Simulation summary

- near-interface O vacancy in the nitrided SiO₂/4H-SiC system on the polar (0001) and (000-1) faces, 0.4 Å into the amorphous SiO2 from interface 1, the Si face, (0001), of 4H-SiC against nitrided SiO2, total charge 0, reaction: Si-Si + H2O → Si-OH + H-Si: HSE06 + transition-state theory with a kT/h prefactor (remark: one path at one site in one model; may include a change elsewhere in the stack; not checked against measurements) common logarithm of the forward rate coefficient in s⁻¹, with zero-point correction, at 125 °C 1.5, common logarithm of the forward rate coefficient in s⁻¹, with zero-point correction, at 400 °C 6.4, log10 of the ZPE-corrected reverse rate constant in s⁻¹ at 125 °C -10.0, log10 of the ZPE-corrected reverse rate constant in s⁻¹ at 400 °C -0.4